Computed values

Q: What does ωB97M-V//r²SCAN+rVV10 give for the reaction ZrCp(NMe2)3 → Zr(C5H5)(NMe2)2* + NMe2* (dissociative adsorption) on unpassivated monoclinic HfO2(-111) surface (A = 1.31 nm² per surface cell) (remark: r2SCAN+rVV10 missed its lab check on barriers; a more strongly bound state lies off this path)?
A: The surface reaction barrier from the adsorbed reactant, E_act is 0.90 eV and the maximum uphill energy along the reaction pathway, from any state to any later one is 0.90 eV.